Computed values

We ran r2SCAN meta-GGA on tetragonal MnCo [P4/nmm, #129] and found that its largest site-resolved magnetic moment is 3.47 μ_B, its magnetisation μ0M is 0.00 T, its absolute value of the spin polarization at EF is 0.00 % and its energy of the lowest non-ferromagnetic order relative to the ferromagnetic state is -124 meV per magnetic atom. We ran r2SCAN meta-GGA on rhombohedral Hg6Ti2VS6 [R-3, #148] (remark: the magnetic order is undecided) and found that its largest site-resolved magnetic moment is 1.25 μ_B, its magnetisation μ0M is 0.05 T, its absolute value of the spin polarization at EF is 41 % and its energy of the lowest non-ferromagnetic order relative to the ferromagnetic state is 3 meV per magnetic atom. When SrCuCrF6 [I4/mmm] is calculated with r2SCAN+U, the largest site-resolved magnetic moment is 2.72 μ_B, the magnetisation μ0M is 0.27 T, the absolute value of the spin polarization at EF is 100 % and the energy of the lowest non-ferromagnetic order relative to the ferromagnetic state is 4 meV per magnetic atom. When orthorhombic CuMnVSe4 [I222, #23] is calculated with r2SCAN+rVV10, the largest site-resolved magnetic moment is 4.12 μ_B, the magnetisation μ0M is 0.00 T and the energy of the lowest non-ferromagnetic order relative to the ferromagnetic state is -8 meV per magnetic atom.